Calculated properties

1. intermetallic ScPd$_{14}$Zn (P4/mmm), neutral Pd vacancy defect (site 3 of 5), 32-atom cell, chemical potentials of the pure elements: PET-OMat-S (machine-learned potential) formation energy E$_{f}$ 1.34 eV